According to rVV10, IMn2P (No. 156) has a density of states at the Fermi level of 0.494 states/eV per atom, a mean carrier speed at the Fermi energy of 1.696 10⁵ m/s and a maximum spin magnetic moment on a single atom of 3.455 Bohr magnetons. According to DFT (PBE), CaSi2Zr (No. 38) has a density of states at the Fermi level of 0.470 states/eV per atom and a mean carrier speed at the Fermi energy of 4.107 10⁵ m/s. At the DFT (PBEsol) level, Al2IrTa (No. 119) (+2.4% uniaxial strain along [110]) shows a density of states at the Fermi level of 0.576 states/eV per atom, a mean carrier speed at the Fermi energy of 3.395 10⁵ m/s, an elastic strain energy of 6.180 meV per atom and a uniaxial normal stress (compression negative) of 5.454 GPa. According to DFT (PBE), L12 Pt3Sn (Pm-3m) has a density of states at the Fermi level of 0.319 states/eV per atom and a mean carrier speed at the Fermi energy of 2.866 10⁵ m/s. According to AM05, AgFeInPd (No. 216) (at 4 GPa) has a density of states at the Fermi level of 0.798 states/eV per atom, a mean carrier speed at the Fermi energy of 3.611 10⁵ m/s, a spin polarization around the Fermi energy of -60.80 % and a maximum spin magnetic moment on a single atom of 3.071 Bohr magnetons. As measured, MnPd (CuAuI type, P4/mmm) has an ordered moment of 4.4 μB (for Mn, 298 K, neutron diffraction). At the DFT (PBEsol) level, MnPd (R-3m) (remark: not the ground state) shows a density of states at the Fermi level of 0.748 states/eV per atom, a spin polarization around the Fermi energy of -48.08 %, a maximum spin magnetic moment on a single atom of 3.546 Bohr magnetons and a relative energy E_rel vs. the CsCl-type polymorph of 144.7 meV per atom. At the optB88-vdW level, PdPbBi (I4mm) (+1.5% biaxial strain in the (001) plane) shows a density of states at the Fermi level of 0.449 states/eV per atom, a mean carrier speed at the Fermi energy of 8.229 10⁵ m/s, an elastic strain energy of 3.406 meV per atom and an average in-plane normal stress (+ tensile, − compressive) of 1.299 GPa. According to PBE+D3(BJ), Ta2S3Se (P3m1) has a density of states at the Fermi level of 0.796 states/eV per atom. According to DFT (PBEsol), TaNbC (P3m1) (-3% biaxial strain in the (11-20) plane) has a density of states at the Fermi level of 0.312 states/eV per atom, an elastic strain energy of 43.18 meV per atom and an average in-plane normal stress (+ tensile, − compressive) of -17.03 GPa. At the revTPSS level, Al4Ni2TaTi (No. 25) shows a density of states at the Fermi level of 0.648 states/eV per atom. At the DFT-LDA level, AlMnO6Sc2 (No. 123) (remark: doubtful) shows a density of states at the Fermi level of 0.300 states/eV per atom and a maximum spin magnetic moment on a single atom of 1.986 Bohr magnetons. According to DFT-LDA, AsPRb2V (No. 71) (at 4.5 GPa) has a density of states at the Fermi level of 0.393 states/eV per atom, a spin polarization around the Fermi energy of 32.39 % and a maximum spin magnetic moment on a single atom of 1.960 Bohr magnetons. According to DFT (PBEsol), CSi3 (P-4m2) (+4.5% shear strain between [100] and [001]) has a density of states at the Fermi level of 0.132 states/eV per atom. At the DFT (PBE) level, HfTiN2 (Pmmn) (at 3 GPa) shows a density of states at the Fermi level of 0.296 states/eV per atom. According to rev-vdW-DF2, α-stannous oxide (No. 129) (-1.5% biaxial strain in the (001) plane) has a density of states at the Fermi level of 0.022 states/eV per atom, an elastic strain energy of 4.622 meV per atom and an average in-plane normal stress (+ tensile, − compressive) of -2.595 GPa. According to DFT (PBEsol), VW (No. 65) (-1% biaxial strain in the (001) plane) has a density of states at the Fermi level of 0.877 states/eV per atom, a mean carrier speed at the Fermi energy of 5.118 10⁵ m/s, an elastic strain energy of 3.449 meV per atom and an average in-plane normal stress (+ tensile, − compressive) of -3.963 GPa.